First-principles data

Crystal	System	Theory	Remark	Mo 3d5/2 binding energy (referenced to the Fermi level, calibrated to one measured line) [eV]	E_B(Mo 3d5/2) − E_B(substrate Mo 3d5/2) [eV]	Initial-state component of the Mo 3d5/2 binding energy shift with respect to the substrate line [eV]	Final-state (screening) contribution to the Mo 3d5/2 binding energy shift from the substrate line [eV]
clean Mo(110) surface	Mo atom (in Cl3Mo; bonded to 3 Cl, and to 3 Mo of the surface) of the adsorbed product of the step MoCl4* → MoCl3* + Cl* (earlier: MoCl5 dissociates at its bond to Cl), 0.89 nm⁻² coverage	r2SCAN ΔSCF on r2SCAN+rVV10 geometries	its lab check passed, but had no case like this; the product may have lower forms; less sure for a transition metal in a compound	227.62	-0.27	-0.04	-0.23